Simulation summary

Formula, Symmetry, System, Method, Remark, Surface energy σ [J m⁻²], experiment
PbSi(11-20) surface, #186, t_film = 4.4 Å, LDA, doubtful: it includes the strain energy of another functional's geometry, 0.6, -
indium(10-10) surface, #194, t_film = 8.7 Å, revPBE+D3(BJ), -, 0.6, "In (I4/mmm): mean surface energy = 0.674 J/m² (high temperature, near melting point)"
Al4NiZn(100) surface, #97, t_film = 9.1 Å, r²SCAN, doubtful: it includes the strain energy of another functional's geometry, 1.2, -
vanadium nitride(10-10) surface, #194, t_film = 7.1 Å, RPBE, -, 2.0, -
CGe3(11-20) surface, #187, t_film = 5.4 Å, MACE-MPA-0 (machine-learned potential), -, 0.4, -
In3PAsSb, P3m1, "(11-20) surface, 6.5 Å film", PET-OMAD-S (machine-learned potential), -, 0.5, -
wurtzite aluminum phosphide(10-10) surface, #186, t_film = 13.4 Å, BLYP, doubtful: it includes the strain energy of another functional's geometry, 0.7, -
CdMgS4Zn2(11-20) surface, #160, t_film = 7.8 Å, vdW-DF-cx, doubtful: it includes the strain energy of another functional's geometry, 0.6, -
WC, Cmcm, "(001) surface, 5.9 Å film", PET-OMAD-S (machine-learned potential), -, 3.3, WC (P-6m2): mean surface energy = 2.8 J/m²
D0a Ni3Ta(001) surface, -, t_film = 13.5 Å, SevenNet-l3i5 (machine-learned potential), -, 2.2, -
AgGdS2(11-20) surface, #160, t_film = 4.4 Å, GGA-PBE, -, 0.4, -
MoSi4W(010) surface, #65, t_film = 3.9 Å, GGA-PBEsol, doubtful: it includes the strain energy of another functional's geometry, 2.6, -
TaC, P63/mmc, "(11-20) surface, 5.6 Å film", GGA-PBEsol, doubtful: it includes the strain energy of another functional's geometry, 2.6, TaC (phase not stated): mean surface energy = 1.29 J/m² (1373 K)
AsGa2P(11-20) surface, #160, t_film = 7.8 Å, GGA-PBE, doubtful: it includes the strain energy of another functional's geometry, 0.6, -
WN, P63mc, "(10-10) surface, 5.0 Å film", GGA-PBE, -, 1.2, -
NaCl-type sodium hydride(001) surface, -, t_film = 12.0 Å, PET-MAD-S 1.6 (machine-learned potential), -, 0.3, -